1. Cd1 Cl4 Cu1 H8 O4 (space group P-1), neutral native Cd interstitial, 36-atom supercell: GGA-PBEsol cell spin magnetic moment 0.000 Bohr magnetons, maximum spin magnetic moment on a single atom 0.000 Bohr magnetons
2. Al2 As6 B1 Ga2 In1 (space group Cm): HSE ΔH_f -0.3 eV per atom
3. H4 Li1 Na3 Se4 (space group P2): DFT-LDA (remark: doubtful) hole conductivity effective mass (directional harmonic mean) 1.248 m_0
4. La3Al3Ga (space group Imm2): r²SCAN mean interatomic distance between aluminum and its 2 nearest neighbouring atoms 2.581 angstrom
5. Rh1 Ru1 Ti1 Zn1, film, in (110) orientation,, ~8 Å thick, outermost Rh replaced by Ni: r²SCAN work function Φ 4.5 eV
6. C1 Ca1 La2 Sn1 (space group P4/mmm), neutral native La interstitial, supercell size: 30 atoms, reference: pure elements: r2SCAN+SOC formation energy 3.8 eV
7. Ba2 Bi1 Li2 Sb1 (space group P-6m2), (11-20) face, 9.8 Å thick layer: GGA-PBEsol VBM depth below vacuum 3.1 eV
8. As1 Nd1 O1 Zn1 (space group P4/nmm), (101) face, 3.6 Å thick layer: HISS (remark: doubtful: this k-mesh is coarse for a metal) electron affinity χ 1.9 eV
9. Ba1 C1 I1 N1 O1 (space group Pnma), P substitutional on C, substituted fraction x = 1/8: GGA-PBEsol cell spin magnetic moment 1 Bohr magnetons, maximum spin magnetic moment on a single atom 0.175 Bohr magnetons
10. Ga2B3N5 (space group Cm), Zn substituting for Ga (site 1 of 2), 1 in 6: HSE (remark: doubtful) cell spin magnetic moment 0.000 Bohr magnetons, maximum spin magnetic moment on a single atom 0.000 Bohr magnetons
11. Ba6Mg5Ag (space group Cmmm), (010) surface, 9.0 Å film: HISS (remark: doubtful: it includes the strain energy of another functional's geometry) E_surf 0.5 J m-2
12. Mn2AgSnSe4 (space group I-42m), neutral Mn vacancy, 32-atom cell: GGA-PBEsol average DOS within approximately ±0.4 eV of the Fermi level 0.304 states/eV per atom, degree of spin polarisation around E_F -9.51 %, cell spin magnetic moment 3.693 Bohr magnetons, maximum spin magnetic moment on a single atom 4.071 Bohr magnetons
13. Ti1 V2 (space group I4/mmm), (110) face, 10.7 Å thick layer: r²SCAN work function Φ 4.7 eV
14. C14 NbCr2, (10-10) face, 12.6 Å thick layer: r²SCAN average DOS within approximately ±0.2 eV of the Fermi level 0.993 states/eV per atom
15. Mg1 Ni1 O7 P2 (space group C2): PBEsol+SOC maximum spin magnetic moment on a single atom 1.621 Bohr magnetons, magnitude of the largest atomic orbital magnetic moment 0.173 Bohr magnetons
16. Ag1 Al1 Hg2 Se4 (space group I-42m), (100) face, 12.0 Å thick layer: rMS-RPBEl VBM depth below vacuum 5.9 eV
17. YPd2Sn (space group P63/mmc), (10-10) surface, 3.9 Å film: r²SCAN (remark: doubtful) average DOS within approximately ±0.2 eV of the Fermi level 0.560 states/eV per atom
18. Cd1 Ge1 K2 S3 Se1 (space group Cm): HSE ρ 3.493 g/cm³, nearest-neighbor distance averaged over all atoms 2.550 angstrom, lattice parameter a 6.687 angstrom, b-axis lattice constant 11.22 angstrom, c-axis length 6.446 angstrom, interaxial angle β in the conventional cell 120.5 degrees
19. Li1 O3 (space group Imm2), (010) face, 7.5 Å thick layer: HISS average DOS within approximately ±0.2 eV of the Fermi level 0.139 states/eV per atom
20. Ru4 Ti3 W1 (space group R-3m), neutral vacancy on the Ru sublattice (next to 7 Ti and 1 W), 32-atom supercell: optB88-vdW average DOS within approximately ±0.4 eV of the Fermi level 0.943 states/eV per atom
21. In2PbF4 (space group I4/mmm), sheet, 1 layer: r2SCAN+rVV10 VBM depth below vacuum 5.5 eV
22. Ga1 O3 Si1 (space group P-31m): GGA-PBEsol V/N 11 A^3/atom
23. SnGe10Si (space group Cm), neutral Ge vacancy (site 5 of 10), 36-atom cell, from the pure elements: r²SCAN (remark: doubtful: a label or description may not fit the structure that was computed) formation energy 1.5 eV
24. Al2Te3 (space group Cc), (010) surface, 6.3 Å film: sX-LDA electron affinity χ 4.3 eV